First-principles data

reaction Ti(CH3)(Cp)* → Ti(Cp)* + CH3* on Si/Ti-terminated Ti5Si3(0001) / rev-vdW-DF2 (remark: the program warned about an electronic state) / d$_{TS}$(Ti-C), breaking bond 2.62 Å / abs(ν$_{imag}$) at the TS, rigid slab 97 cm⁻¹ / net adsorbate charge at the transition state from Bader analysis 0.08 e / zero-point energy contribution to the forward activation barrier 0.07 eV